Calculated properties

When PbSe (Fm-3m) is measured, the electronic permittivity is 25.2 (NaCl type, 77 K). With r2SCAN, we obtain for B1 PbSe an electronic permittivity by r2SCAN of 17.59.

Calculations on Cl4 Na2 S1 Tl4 in P4/mnc, tetragonal with r2SCAN yield an electronic permittivity by r2SCAN of 5.34.

Calculations on Pb2MgTeO6 in R-3 with r2SCAN yield an electronic permittivity by r2SCAN of 5.07.

With r2SCAN, we obtain for α-KAlH<sub>4</sub> an electronic permittivity by r2SCAN of 2.59.

With r2SCAN, we obtain for KHgCl3 in P4/mmm an electronic permittivity by r2SCAN of 3.58.

With r2SCAN, we obtain for Li3 P1 Se4 in P-43m, cubic an electronic permittivity by r2SCAN of 3.00.

Calculations on ordered Cs<sub>0.6</sub>Na<sub>0.2</sub>Li<sub>0.2</sub>F in Cm, monoclinic with r2SCAN yield an electronic permittivity by r2SCAN of 2.20.

With r2SCAN, we obtain for Sr4OBr6 in P63mc an electronic permittivity by r2SCAN of 3.31.

With r2SCAN, we obtain for Al1 F4 Li1 in P2<sub>1</sub>/c, monoclinic an electronic permittivity by r2SCAN of 1.95.

With r2SCAN, we obtain for LuAgF4 in P3 an electronic permittivity by r2SCAN of 2.83.

Calculations on Al2 Ba3 Cl2 O5 in I4/mmm, tetragonal with r2SCAN yield an electronic permittivity by r2SCAN of 3.58.

With r2SCAN, we obtain for B3 K1 O5 in Cc, monoclinic an electronic permittivity by r2SCAN of 2.14.